Simulation summary

- substrate-free HfO2 film with a thickness of 8 cation layers, cut parallel to the (011) plane of the polar Pca21 crystal, top and bottom surfaces each with 1 adsorbed NH3 per 37 Å² cell, polar direction c: PBEsol on r²SCAN+rVV10 geometries (remark: not checked against measurements; includes the effect of the field from its faces' net charge; the bare film is only metastable; it may have no barrier to the lower form; only metastable) E_ads per NH3 on the clean slab (negative if exothermic) -1.287 eV
- substrate-free ZrO2 film with a thickness of 8 cation layers, cut parallel to the (101) plane of the polar Pca21 crystal, c is the polar axis, O adatoms bound as peroxide, 1 per 37 Å² on each surface: HSE06 on r²SCAN+rVV10 geometries (remark: not checked against measurements; includes the effect of the field from its faces' net charge; the bare film is only metastable; it may have no barrier to the lower form; only metastable) energy of the peroxide-bearing film minus that of the bare film and the O2 consumed, per added O 0.077 eV
- a free-standing (010) film of 6 cation layers cut from non-polar orthorhombic (Pbcn) Hf0.5Zr0.5O2, indexed on a 4.9 × 5.7 × 5.2 Å cell, Hf and Zr in alternate planes, with 2 H2O taken up on each face per 26 Å² cell: r²SCAN on r²SCAN+rVV10 geometries (remark: the same calculation in r2SCAN+rVV10 missed its lab check; the bare film is only metastable; it may have no barrier to the lower form; only metastable) E_ads per H2O on the clean slab (negative if exothermic) -1.235 eV